The Li_Ga-Si_Ga associate in wurtzite GaN (charge +1, spin 1, about C1 symmetry, nucleus: Ga with 4 N at 1.92 to 1.95 Å, 1.95 Å from the atom with the most spin) was studied in r2SCAN on HSE06 geometries, where its e²qQ/h for ⁶⁹Ga equals 11.3 MHz and its N↑ − N↓ in the atom's Voronoi cell equals -0.007 electrons.